Calculated properties

Task: estimate the HSE06 result for Si_Al–V_Al in aluminum arsenide (most favourable atomic arrangement for each defect charge) (remark: it may have changed its form; not checked against measurements).
Answer: change in defect formation energy at -2% biaxial strain in the (001) plane, most favorable orientation, charge state -1, Fermi level at the VBM -332 meV